Computed values

| compound | symmetry | system | method | result |
|---|---|---|---|---|
| NaGaAs | C2/m | -1% biaxial strain in the (001) plane | PET-OMat-S (machine-learned potential) | lowest q = 0 optical phonon frequency ν_opt (minus sign if imaginary) 78.20 cm-1 |
| SrPt3Cu2 | P6/mmm, No. 191 | - | HSE | lowest q = 0 optical phonon frequency ν_opt (minus sign if imaginary) 66.38 cm-1 |
| CaHOF | R3m | +1.6% biaxial strain in the (0001) plane | r²SCAN | lowest q = 0 optical phonon frequency ν_opt (minus sign if imaginary) 234.3 cm-1; one-third of the trace of the high-frequency dielectric tensor 2.162; isotropically averaged refractive index n(λ → ∞) 1.470 |
| ordered Hg0.2Zn0.8Te | R3m, No. 160 | +3% uniaxial strain parallel to [1-100] | HSE | lowest q = 0 optical phonon frequency ν_opt (minus sign if imaginary) 23.00 cm-1 |